Cu<sub>2</sub>ZnO<sub>3</sub> (Pmmn)
functional: PBEsol
formation energy: -0.81 eV per atom

NbMo3Al4 (I4mm)
functional: TM
formation energy: -0.20 eV per atom

HfPdSi<sub>2</sub> (Pmc2<sub>1</sub>)
functional: PBEsol
formation energy: -0.54 eV per atom

NiCu<sub>2</sub> (P-3m1)
functional: r²SCAN
formation energy: 0.02 eV per atom

HfTi5Te18 (P1)
functional: PET-OMat-S (machine-learned potential)
remark: doubtful: it includes the strain energy of another functional's geometry
formation energy: -0.51 eV per atom

Pd<sub>2</sub>AsTe (P-6m2)
functional: HSE06
remark: doubtful: it includes the strain energy of another functional's geometry
formation energy: -0.40 eV per atom

ordered Ta<sub>0.75</sub>Nb<sub>0.25</sub>Mo (Im-3m)
functional: PBEsol
formation energy: -0.17 eV per atom

CaPd<sub>2</sub>Sn (Pmmn)
functional: r2SCAN-L
remark: doubtful: it includes the strain energy of another functional's geometry
formation energy: -0.70 eV per atom

Ba<sub>3</sub>Nb<sub>2</sub>TiO<sub>9</sub> (P-3m1)
functional: SevenNet-l3i5 (machine-learned potential)
formation energy: -2.88 eV per atom

La4PdPSeS (P2/m)
functional: HSE06
formation energy: -1.79 eV per atom

Ir<sub>3</sub>Ni (P4/mmm)
functional: HSE06
remark: doubtful: it includes the strain energy of another functional's geometry
formation energy: 0.06 eV per atom

ZrTiSe<sub>2</sub>Te<sub>2</sub> (P2/m), sheet, 1 monolayer
functional: HSE06+D3(BJ)
remark: doubtful: it includes the strain energy of another functional's geometry
formation energy: -0.96 eV per atom

CoIn5 (I4/mcm)
functional: MS-B86bl
remark: doubtful: it includes the strain energy of another functional's geometry
formation energy: 0.05 eV per atom

ordered Cs<sub>0.25</sub>Rb<sub>0.75</sub>Se<sub>3</sub> (P1)
functional: PET-OMat-S (machine-learned potential)
formation energy: -0.53 eV per atom

K<sub>2</sub>LiGaAs<sub>2</sub> (Cmce)
functional: r²SCAN
formation energy: -0.73 eV per atom

FePd3Cu (Cmcm)
functional: r²SCAN
formation energy: -0.17 eV per atom

K<sub>2</sub>Ir<sub>2</sub>Te<sub>3</sub>Se (Cm)
functional: MACE-MPA-0 (machine-learned potential)
formation energy: -0.52 eV per atom

SrZnSb<sub>2</sub> (I4/mmm)
functional: HSE06
remark: doubtful: it includes the strain energy of another functional's geometry
formation energy: -0.66 eV per atom

InGa<sub>2</sub>AsSb<sub>2</sub> (Cm)
functional: LDA
remark: doubtful: it includes the strain energy of another functional's geometry
formation energy: -0.15 eV per atom

ordered MgAs<sub>0.75</sub>P<sub>1.25</sub> (P1)
functional: PBEsol
formation energy: -0.29 eV per atom

Au<sub>2</sub>CuAgGe<sub>8</sub>P<sub>8</sub> (P2)
functional: r²SCAN
formation energy: 0.18 eV per atom

Al2B4N5P (R3), sheet, 1 layer
functional: rev-vdW-DF2
formation energy: -0.76 eV per atom

Mg<sub>2</sub>Sn<sub>3</sub>O<sub>8</sub> (C2/m)
functional: MACE-MPA-0+D3(BJ) (machine-learned potential)
formation energy: -2.18 eV per atom

GdY<sub>3</sub>Sc<sub>4</sub>O<sub>12</sub> (Pm)
functional: HSE06
formation energy: -3.71 eV per atom

Ru<sub>4</sub>IrRh<sub>3</sub>Co<sub>6</sub> (Pm)
functional: r²SCAN
remark: doubtful: it includes the strain energy of another functional's geometry
formation energy: 0.09 eV per atom

VB<sub>2</sub>F<sub>8</sub> (C2/m)
functional: r²SCAN
remark: doubtful: it includes the strain energy of another functional's geometry
formation energy: -2.99 eV per atom

ZrAuGe<sub>2</sub> (P4/nmm)
functional: PET-OMAD-S (machine-learned potential)
formation energy: -0.52 eV per atom

Sc4ZrN5 (Immm)
functional: r²SCAN
formation energy: -2.19 eV per atom

Mg<sub>4</sub>N<sub>2</sub>HF (Imma)
functional: HSE06
formation energy: -1.18 eV per atom

TiV<sub>5</sub>S<sub>6</sub> (P-31m)
functional: LDA
remark: doubtful: it includes the strain energy of another functional's geometry
formation energy: -1.29 eV per atom

Na<sub>2</sub>CdSiSe<sub>4</sub> (I-42m)
functional: vdW-DF3-opt2
remark: doubtful: it includes the strain energy of another functional's geometry
formation energy: -0.79 eV per atom

LaFe<sub>2</sub>Si (R3m)
functional: PBEsol
formation energy: -0.39 eV per atom